First-principles data

RPBE//r2SCAN+rVV10 predicts that the etch step (*Ge)(*GeF)(*Si)SiF → the surface without it + SiF2(g) (SiF2 leaving, with its neighbour's F; once the site has reacted with 1 F2) on bare p(2×2)-reconstructed Si0.5Ge0.5(100) with buckled dimers (A_cell = 1.22 nm²) (remark: r2SCAN+rVV10 missed its lab check on desorption; for the first to leave a perfect terrace; one random arrangement of the alloy) has a reaction energy (to the separated products) of 2.16 eV and a desorption energy of the gaseous product of 0.07 eV.

RPBE//rev-vdW-DF2 predicts that the surface reaction NH3(ads) + O(ads) → NH2(ads) + OH(ads) on Ir(111) bearing 9.7 preadsorbed O per nm² (slab cell with a surface area of 1.03 nm²) (remark: not checked against measurements; the layer rearranges into a higher form than its reference, and a lower one may exist; the search may have missed a lower arrangement of the layer) has a reaction energy (each species adsorbed separately) of 0.56 eV.

rev-vdW-DF2 gives the reaction Rh(PF3)* → Rh* + PF3* on Rh(111) precovered with 6.0 P per nm² (1.01 nm² cell) (remark: this method puts whole depositions too far uphill; the surface itself rearranges) a reaction energy (each species adsorbed separately) of -0.07 eV.

RPBE//rev-vdW-DF2 predicts that the dissociation step *Al(CH3)2Cl → *Al(CH3)Cl + *CH3 on the (110) facet of RuAl terminated by both Al and Ru (remark: this method puts whole depositions too far uphill) has a reaction energy (each species adsorbed separately) of -0.16 eV.

rev-vdW-DF2 predicts that CHCHCH* → C2H2* + CH* on Al-terminated NiAl(100) (remark: not checked against measurements) has a reaction energy (each species adsorbed separately) of 0.31 eV.

RPBE//rev-vdW-DF2 gives the reaction AlCl* + H* → Al* + HCl* on Al/Cu-terminated η2-CuAl(001) (axes b < c < a) (remark: this method puts whole depositions too far uphill) a reaction energy (each species adsorbed separately) of 1.46 eV.